[DFT (PBE)] trigonal Hf1 N3 Ti2 in P-3m1, #164, substitutional B on the N site (next to 3 Hf and 3 Ti), 1 out of 12 (remark: doubtful): substitution energy E_sub = 2.35 eV
[r2SCAN+D3(BJ)] HfZr2S6 in P-3m1, Bi substituting for Hf, 1 in 4: substitution energy E_sub = 5.53 eV
[r2SCAN meta-GGA] GeSi7 in Pm, P substituting for Si (site 7 of 7), 1 in 28: substitution energy E_sub = 0.40 eV
[DFT-LDA] tetragonal Ag4 Cs1 Se3 in P4/mmm, #123, substitutional N on the Se site (4-fold site), 1 out of 12: substitution energy E_sub = 3.56 eV
[AM05] orthorhombic Li4 O4 Ti1 in Cmcm, #63, substitutional Sc on the Ti site, 1 out of 4 (remark: doubtful: it includes the strain energy of another functional's geometry): substitution energy E_sub = 2.88 eV
[DFT-LDA] tetragonal Ga3 Ta2 in P4/m, #83, substitutional Cd on the Ga site (next to 4 Ga and 8 Ta), 1 out of 18 (remark: doubtful: it includes the strain energy of another functional's geometry): substitution energy E_sub = 0.51 eV
[MACE-MPA-0+D3(BJ) (machine-learned potential)] hexagonal Ga2 S1 Se1 in P-6m2, #187, substitutional Si on the Ga site (next to 1 Ga and 3 S), 1 out of 16: substitution energy E_sub = 0.80 eV
[MACE-MPA-0 (machine-learned potential)] rhombohedral Al1 C2 Ti1 in R-3m, #166, substitutional B on the C site, 1 out of 14: substitution energy E_sub = 0.97 eV
[SevenNet-0 (machine-learned potential)] tetragonal Ge1 N8 Si5 in I-4, #82, substitutional B on the Si site (site 2 of 2), 1 out of 10: substitution energy E_sub = 2.57 eV
[AM05] monoclinic C3 Hf1 Ta2 in C2/m, #12, substitutional P on the C site (site 1 of 2), 1 out of 15 (remark: doubtful: it includes the strain energy of another functional's geometry): substitution energy E_sub = 1.70 eV
[PET-OMAD-S (machine-learned potential)] monoclinic C5 Hf2 Nb1 Ta2 in Cm, #8, substitutional Sc on the Ta site (site 2 of 2), 1 out of 6: substitution energy E_sub = -0.42 eV
[PBE+D3(BJ)] W3MoSe8 in Pmm2, S substituting for Se (site 3 of 4), 1 in 16: substitution energy E_sub = -0.57 eV
[DFT-LDA] ZrTiS3Se in P3m1, I substituting for Se, 1 in 4 (remark: doubtful: it includes the strain energy of another functional's geometry): substitution energy E_sub = -0.40 eV
[MACE-MPA-0 (machine-learned potential)] monoclinic Al3 Ga1 O6 in Cm, #8, substitutional Pb on the Al site (site 1 of 3), 1 out of 9: substitution energy E_sub = 6.53 eV
[r2SCAN meta-GGA] willemite-II Si3N4 in I-43d, C substituting for N, 1 in 16: substitution energy E_sub = 3.19 eV
[PET-OMat-S (machine-learned potential)] hexagonal Mo1 Te4 Ti1 in P-6m2, #187, substitutional vanadium on the Mo site, 1 out of 4 (remark: doubtful: it includes the strain energy of another functional's geometry): substitution energy E_sub = -0.08 eV
[r2SCAN meta-GGA] tetragonal Cu1 La1 O1 S1 in P4/nmm, #129, substitutional Cl on the S site, 1 out of 8: substitution energy E_sub = 0.94 eV
[PBE+D3] zinc-blende ZnS, substitutional P on the S site, 1 out of 16 (remark: doubtful: it includes the strain energy of another functional's geometry): substitution energy E_sub = 2.45 eV
[DFT (PBE)] B1 HfN, substitutional B on the N site, 1 out of 16 (remark: doubtful): substitution energy E_sub = 1.39 eV
[PET-MAD-S 1.6 (machine-learned potential)] tetragonal Al1 Ga1 In2 N4 in I-4, #82, substitutional Sn on the In site (site 2 of 2), 1 out of 8: substitution energy E_sub = 0.08 eV
[DFT (PBE)] tetragonal As1 Ga1 In1 P1 in P-4m2, #115, substitutional Mg on the Ga site, 1 in every 8, with +1.5% equibiaxial strain parallel to (001) in the ordered crystal's frame (remark: doubtful: it includes the strain energy of another functional's geometry): substitution energy E_sub = 0.29 eV
[r2SCAN+rVV10] trigonal Hf1 S1 Se3 Ti1 in P3m1, #156, substitutional As on the Se site (site 3 of 3), 1 out of 12 (remark: doubtful: it includes the strain energy of another functional's geometry): substitution energy E_sub = 1.81 eV
[DFT-LDA] orthorhombic Ni1 Si2 in Immm, #71, substitutional In on the Si site, +2% (110) epitaxial strain, dopant fraction 1/16 (remark: doubtful: it includes the strain energy of another functional's geometry): substitution energy E_sub = 0.76 eV
[DFT-LDA] WSSe in P-6m2, As substituting for Se, 1 in 8 (remark: doubtful: it includes the strain energy of another functional's geometry): substitution energy E_sub = 1.61 eV